{"formula": "ordered ZnSn0.5Ge0.5P2", "sg": "#82", "case": "+1.2% shear deformation between [100] and [001]", "xc": "PBEsol", "remark": "doubtful", "low-frequency dielectric constant": 14.3}